First-principles data

CoRhCu2Al4 [Cmm2] was studied in LAK, where its density of states within about 0.4 eV of the Fermi energy equals 0.132 states/eV per atom. triclinic Pd2CoGe7Sb [P1] was studied in DFT (r2SCAN), where its density of states within about 0.4 eV of the Fermi energy equals 0.333 states/eV per atom. Within rVV10, a neutral Nb-on-Ru antisite (NbRu) (8-fold site) in tetragonal AlRu3Nb2 [P4/mmm] (24-atom cell) is found to have a density of states within about 0.4 eV of the Fermi energy of 0.556 states/eV per atom. A Nb substitutional on Ta (NbTa) (site 4 of 4) in a sheet of WTa4Se10 (1 in 8) was studied in r2SCAN+SOC, where its density of states within about 0.4 eV of the Fermi energy equals 0.419 states/eV per atom. Within DFT (LDA), Ga substituting for Zn in BaNi3Zn2 [P6/mmm] (16.7% Ga) is found to have a density of states within about 0.4 eV of the Fermi energy of 0.490 states/eV per atom. A neutral vacancy on the Au sublattice (VAu) in tetragonal Sn3AuSb2 [I4/mmm] (30-atom cell) was studied in DFT (r2SCAN), where its density of states within about 0.4 eV of the Fermi energy equals 0.466 states/eV per atom. Within DFT-PBEsol, La substituting for Hf (13-fold site) in Hf5Te4 [I4/m] (20% La) is found to have a density of states within about 0.4 eV of the Fermi energy of 0.753 states/eV per atom. Within r2SCAN+D3(BJ)-ATM, a P substitutional on S (PS) (4-fold site) in triclinic Sc3S4 [P-1] (1 in 16) is found to have a density of states within about 0.4 eV of the Fermi energy of 0.261 states/eV per atom. Within DFT-PBEsol, a Nb substitutional on Sn (NbSn) in tetragonal cobalt distannide [I4/mcm] (1 in 16) is found to have a density of states within about 0.4 eV of the Fermi energy of 0.581 states/eV per atom. tetragonal Zn2NiRh4Hf [P4/mmm] was studied in DFT (r2SCAN), where its density of states within about 0.4 eV of the Fermi energy equals 0.435 states/eV per atom, its spin polarisation near the Fermi level equals -29.76 % and its max. atomic spin moment m_s equals 1.156 μ_B. Within DFT (r2SCAN), a neutral vacancy on the O sublattice (VO) (site 3 of 3) in tetragonal NbHfPb2O6 [I4mm] (30-atom cell) is found to have a density of states within about 0.4 eV of the Fermi energy of 0.337 states/eV per atom. orthorhombic Sc4AsSb3 [Cmmm] was studied in r2SCAN+D3(BJ)-ATM, where its density of states within about 0.4 eV of the Fermi energy equals 0.163 states/eV per atom.